At the the study of doping limits (r2SCAN+rVV10, against HSE06's band edges) level, orthorhombic Cs$_{2}$PtTe$_{2}$ (space group Immm) shows an n-type doping limit below the conduction band minimum of 0.08 eV.

At the DFT-LDA level, orthorhombic W$_{16}$Mo$_{15}$Ru (space group Immm) shows a cell volume per atom of 15.2 Å³/atom.

According to r2SCAN meta-GGA, hexagonal ordered W$_{0.5}$Mo$_{0.5}$B$_{4}$ (space group P$\bar{6}$m2) has a formation enthalpy of -0.25 eV atom⁻¹.

At the r2SCAN meta-GGA level, a tetragonal Li$_{4}$MgGa$_{2}$SnO$_{8}$(001) slab (space group P4$_{3}$) shows a surface energy per unit area of 0.91 J m-2.

At the r2SCAN+U level, triclinic LiCa$_{7}$Fe$_{8}$Te$_{8}$O$_{48}$ (space group P1) shows a formation enthalpy of -1.75 eV atom⁻¹.

At the r2SCAN meta-GGA level, a trigonal Ga$_{38}$As$_{33}$(10$\bar{1}$0) slab (space group P31m) (remark: on the second side of (10−10), next to As and Ga) shows a r2SCAN dissociative adsorption energy of H$_{2}$ (adjacent fragments) of -0.63 eV.

According to r2SCAN+rVV10, the (12-1) surface of Ni12In6TaTe12 (space group P21/m) (no spin) has a surface energy per unit area of 0.81 J m-2.

According to HSE06 hybrid DFT, tetragonal YBiO$_{4}$ (space group I4$_{1}$/amd) has a calculated E$_{g}$^dir of 2.53 eV and a calculated energy gap including spin-orbit interaction of 2.55 eV.

According to r2SCAN meta-GGA, a monoclinic Sr$_{6}$Hf$_{4}$Ti$_{5}$O$_{24}$(130) slab (space group Cm) (remark: perhaps lowered by a distortion) has a surface energy per unit area of 1.21 J m-2.

According to r2SCAN meta-GGA, LiZnSi (space group P-6m2) has a net magnetic moment μ of 0.00 Bohr magnetons per atom.

According to r2SCAN meta-GGA, monoclinic Sr$_{4}$Hf$_{5}$N$_{9}$ (space group P2$_{1}$/m) has a cell volume per atom of 14.0 Å³/atom.

At the r2SCAN meta-GGA level, rhombohedral Na$_{2}$Pt$_{3}$P (space group R$\bar{3}$m) shows a cell volume per atom of 16.3 Å³/atom.

At the r2SCAN meta-GGA level, an orthorhombic NbWB(101) slab (space group Cmcm) shows a surface energy per unit area of 3.30 J m-2.

At the r2SCAN meta-GGA level, hexagonal Al$_{3}$BC (space group P6$_{3}$mc) shows a cell volume per atom of 12.1 Å³/atom.

According to r2SCAN meta-GGA, monoclinic Rb$_{13}$K$_{4}$CuC$_{18}$O$_{18}$N$_{18}$ (space group C2) has a formation enthalpy of -1.07 eV atom⁻¹.

According to r2SCAN meta-GGA, a neutral $\mathrm{V_{Mn}}$ center in L10 manganese aluminum (manganese chemical potential at its upper limit) has a formation energy E$_{f}$ of 1.57 eV.